First-principles data

Q: What does OFR2 give for K2MnFCl4 in P4/mmm, #123 (remark: doubtful: it includes the strain energy of another functional's geometry)?
A: The ΔHf is -1.90 eV/atom.

Task: estimate the PET-OMAD-S (machine-learned potential) result for TaMoRuIr5 in Pmm2, #25.
Answer: ΔHf -0.44 eV/atom

Q: What does SevenNet-l3i5 (machine-learned potential) give for K3MgZn2Sb3O12 in C2, #5?
A: The ΔHf is -1.55 eV/atom.

Q: What does MACE-MPA-0 (machine-learned potential) give for Pb5SnZnSe7 in R3m?
A: The ΔHf is -0.51 eV/atom.

Task: estimate the RPA@r2SCAN result for HfMoNb in P4/nmm, #129.
Answer: ΔHf -0.03 eV/atom

Q: What does hybrid DFT (HSE06) give for KNaMgCdBi2 in Pmm2, #25?
A: The ΔHf is -0.45 eV/atom.

Task: estimate the AM05 result for Ca2Rh in I4/mcm, #140 (remark: doubtful: it includes the strain energy of another functional's geometry).
Answer: ΔHf -0.24 eV/atom

Task: estimate the DFT (r2SCAN) result for CaCu3Si2 in P63/mmc, #194.
Answer: ΔHf -0.25 eV/atom

Task: estimate the optPBE-vdW result for Fe2Pt3Ni2 in Cm, #8 (remark: doubtful: it includes the strain energy of another functional's geometry).
Answer: ΔHf -0.09 eV/atom

Task: estimate the optPBE-vdW result for Y6OsO12 in R-3, #148.
Answer: ΔHf -3.32 eV/atom

Task: estimate the DFT (r2SCAN) result for Rh6FeCuGa8 in I4/mmm, #139 (remark: doubtful: it includes the strain energy of another functional's geometry).
Answer: ΔHf -0.54 eV/atom

Q: What does DFT-PBEsol give for CaZnCdTeO6 in R3?
A: The ΔHf is -1.65 eV/atom.